Q: What does r2SCAN meta-GGA give for an O atom (neighbours Ga at 1.83 Å (which has 4 O), Ga at 1.87 Å (3 O), In at 2.34 Å (5 O); 2.72 Å from the defect) at an O vacancy (charge +1; the missing O was bonded to 2 Ga and 1 Zn; nearest metals Ga at 1.8 Å, Zn at 2.1 Å, Ga at 2.7 Å, Zn at 3.1 Å and Zn at 3.6 Å) in a-InGaZnO₄ at a low density of 5.24 g/cm³ (remark: a learned potential made the glass; this form is never the stable one in HSE06)?
A: The s-orbital spin population in the atom's PAW sphere is 0.007 electrons and the atomic p spin population (PAW sphere) is 0.042 electrons.

Q: What does HSE06 on r2SCAN geometries give for a Ga atom (neighbours O at 1.83, 1.84 and 1.93 Å; H at 1.63 Å; nearest metal In at 2.93 Å; 1.63 Å from the defect) at an O vacancy holding one H (charge 0; as H on metal; the missing O was bonded to 1 In and 2 Ga; nearest metals In at 1.9 Å, Ga at 2.0 Å, Ga at 2.3 Å, Ga at 3.2 Å and Ga at 3.6 Å) in amorphous In-Ga-O with In:Ga = 1:5 (remark: a learned potential made the glass; this form is never the stable one in HSE06)?
A: The s-orbital spin population in the atom's PAW sphere is 0.026 electrons, the atomic p spin population (PAW sphere) is 0.041 electrons and the d contribution to the atomic spin moment inside the PAW sphere is 0.007 electrons.

Task: estimate the HSE06 on r2SCAN geometries result for an H atom (neighbours Zn at 1.82 Å (which has 3 O), In at 1.95 Å (4 O), In at 2.17 Å (5 O); nearest O at 2.73 and 2.76 Å) at an O vacancy holding two H (charge +1; as two H on metals; the missing O was bonded to 2 In and 2 Zn; nearest metals Zn at 1.9 Å, In at 2.1 Å, In at 2.3 Å, Zn at 3.0 Å and Zn at 3.4 Å) in amorphous In-Zn-O with In:Zn = 1:2 (remark: a learned potential made the glass; this form is never the stable one in HSE06).
Answer: s-orbital spin population in the atom's PAW sphere 0.005 electrons

Task: estimate the HSE06 on r2SCAN geometries result for an O atom (neighbours Ga at 1.81 Å (which has 3 O), Ga at 1.86 Å (4 O), Zn at 2.18 Å (5 O); 3.13 Å from the defect) at an O vacancy holding one H (charge 0; as H on metal; the missing O was bonded to 2 Ga and 1 Zn; nearest metals Zn at 1.6 Å, Ga at 1.8 Å, Zn at 3.0 Å, Ga at 3.0 Å and Zn at 3.4 Å) in amorphous Ga-Zn-O with Ga:Zn = 1:2 (remark: a learned potential made the glass; this form is never the stable one in HSE06).
Answer: s-orbital spin population in the atom's PAW sphere 0.003 electrons and atomic p spin population (PAW sphere) 0.066 electrons

Task: estimate the HSE06 on r2SCAN geometries result for an In atom (neighbours O at 2.08, 2.12, 2.14 and 2.29 Å; nearest metal Ga at 2.99 Å; 1.94 Å from the defect) with the most spin in its sphere at an O vacancy (charge +1; the missing O was bonded to 3 In and 1 Zn; nearest metals In at 1.9 Å, In at 2.1 Å, In at 2.7 Å, Zn at 2.7 Å and In at 3.6 Å) in amorphous In-Ga-Zn oxide (In:Ga:Zn = 5:1:3) (remark: a learned potential made the glass; it may ionize in a larger cell; this form is never the stable one in HSE06).
Answer: s-orbital spin population in the atom's PAW sphere 0.091 electrons, atomic p spin population (PAW sphere) 0.070 electrons and d contribution to the atomic spin moment inside the PAW sphere 0.008 electrons

Q: What does HSE06 on r2SCAN geometries give for an O atom (neighbours Ga at 1.81 Å (which has 4 O), Zn at 1.92 Å (4 O), Zn at 1.98 Å (5 O); 2.43 Å from the defect) at interstitial H (charge 0; as H on metal; nearest metals Zn at 1.7 Å, Zn at 1.8 Å, Ga at 2.9 Å, Ga at 3.0 Å and In at 3.1 Å) in In-Ga-Zn oxide (amorphous, 1:4:1 metal atomic ratio) (remark: a learned potential made the glass; the structure isn't a minimum in HSE06; this form is never the stable one in HSE06)?
A: The s-orbital spin population in the atom's PAW sphere is 0.005 electrons and the atomic p spin population (PAW sphere) is 0.107 electrons.

Q: What does HSE06 on r2SCAN geometries give for an O atom (neighbours Ga at 1.85 Å (which has 4 O), Ga at 1.85 Å (3 O), Zn at 1.98 Å (4 O); 2.8 Å from the defect) at an O vacancy holding one H (charge 0; as H on metal; the missing O was bonded to 2 Ga and 1 Zn; nearest metals Ga at 1.7 Å, Zn at 2.0 Å, Ga at 2.8 Å, Ga at 3.3 Å and Ga at 3.3 Å) in In-Ga-Zn oxide (amorphous, 1:3:2 metal atomic ratio) (remark: a learned potential made the glass; it may ionize in a larger cell; this form is never the stable one in HSE06)?
A: The s-orbital spin population in the atom's PAW sphere is 0.009 electrons and the atomic p spin population (PAW sphere) is 0.059 electrons.

Task: estimate the HSE06 on r2SCAN geometries result for a Zn atom (neighbours O at 1.92, 1.92 and 2.00 Å; nearest metal Ga at 2.88 Å; 2.09 Å from the defect) at an O vacancy (charge +1; the missing O was bonded to 1 In and 2 Zn; nearest metals In at 2.0 Å, Zn at 2.1 Å, Zn at 2.2 Å, In at 3.3 Å and Ga at 3.5 Å) in amorphous In-Ga-Zn oxide (In:Ga:Zn = 3:1:2) (remark: a learned potential made the glass; this form is never the stable one in HSE06).
Answer: s-orbital spin population in the atom's PAW sphere 0.015 electrons, atomic p spin population (PAW sphere) 0.023 electrons and d contribution to the atomic spin moment inside the PAW sphere 0.007 electrons

Q: What does LAK on r2SCAN geometries give for an O atom (neighbours Ga at 1.86 Å (which has 4 O), Ga at 1.89 Å (4 O), Ga at 1.93 Å (4 O); 1.45 Å from the defect) at an O vacancy (charge +1; the missing O was bonded to 3 Ga; nearest metals Ga at 1.7 Å, Ga at 1.8 Å, Ga at 2.1 Å, Ga at 3.1 Å and Ga at 3.1 Å) in amorphous Ga2O3 (remark: a learned potential made the glass; this form is never the stable one in HSE06)?
A: The s-orbital spin population in the atom's PAW sphere is 0.016 electrons and the atomic p spin population (PAW sphere) is 0.069 electrons.

Task: estimate the LAK on r2SCAN geometries result for an In atom (neighbours O at 2.06, 2.07, 2.13, 2.24 and 2.26 Å; nearest metal Zn at 3.00 Å; 4.82 Å from the defect) at an O vacancy (charge +1; the missing O was bonded to 2 In and 2 Zn; nearest metals In at 2.0 Å, Zn at 2.0 Å, In at 2.5 Å, Zn at 2.7 Å and Zn at 3.1 Å) in amorphous In-Ga-Zn oxide (In:Ga:Zn = 5:1:6) (remark: a learned potential made the glass; it may ionize in a larger cell; this form is never the stable one in HSE06).
Answer: s-orbital spin population in the atom's PAW sphere 0.006 electrons, atomic p spin population (PAW sphere) 0.002 electrons and d contribution to the atomic spin moment inside the PAW sphere 0.000 electrons

Q: What does r2SCAN meta-GGA give for an H atom (neighbours Ga at 1.74 Å (which has 4 O), In at 1.89 Å (4 O); nearest O at 2.45 and 2.48 Å; H at 2.11 Å) at an O vacancy holding two H (charge +1; as two H on metals; the missing O was bonded to 1 In, 1 Ga and 2 Zn; nearest metals In at 1.8 Å, Zn at 2.2 Å, Zn at 2.2 Å, Ga at 2.3 Å and Zn at 3.5 Å) in amorphous In-Ga-Zn oxide (In:Ga:Zn = 2:1:1) (remark: a learned potential made the glass; the structure isn't a minimum in HSE06; this form is never the stable one in HSE06)?
A: The s-orbital spin population in the atom's PAW sphere is 0.100 electrons.

Task: estimate the r2SCAN meta-GGA result for an O atom (neighbours Zn at 1.96 Å (which has 3 O), Zn at 2.02 Å (4 O), In at 2.19 Å (6 O), Ga at 2.23 Å (6 O), In at 2.37 Å (4 O); 3.15 Å from the defect) at an O vacancy holding one H (charge 0; as H on metal; the missing O was bonded to 2 Ga and 1 Zn; nearest metals In at 1.9 Å, Zn at 2.2 Å, Ga at 2.7 Å, In at 3.0 Å and Ga at 3.1 Å) in In-Ga-Zn oxide (amorphous, 1:1:2 metal atomic ratio) (remark: a learned potential made the glass; it may ionize in a larger cell; this form is never the stable one in HSE06).
Answer: s-orbital spin population in the atom's PAW sphere 0.011 electrons and atomic p spin population (PAW sphere) 0.087 electrons